| formula | symmetry | system | method | remark | result |
|---|---|---|---|---|---|
| Hf<sub>5</sub>C<sub>4</sub>N(100) surface | C2/m | film 14.1 angstroms in thickness | r²SCAN | - | work function φ 4.12 eV |
| NbMo2S2Se4 | Cm | - | DFT-LDA | doubtful: it includes the strain energy of another functional's geometry | enthalpy of formation -0.88 eV atom⁻¹ |
| Ni<sub>5</sub>Zn<sub>2</sub>As(100) surface | I4/mmm | film 5.4 angstroms in thickness | PET-OMat-S (machine-learned potential) | - | E<sub>surf</sub> 1.58 J m⁻² |
| MnPt<sub>3</sub>(0001) surface | P6<sub>3</sub>/mmc | film 6.8 angstroms in thickness | HSE | doubtful: it includes the strain energy of another functional's geometry | E<sub>surf</sub> 1.46 J m⁻² |